DFT results

We ran revPBE on O<sub>6</sub>PbSrTi<sub>2</sub> (space group P4/mmm, #123) (at 5 GPa) and found that its hole mass (harmonic mean over directions) is 0.508 m_e.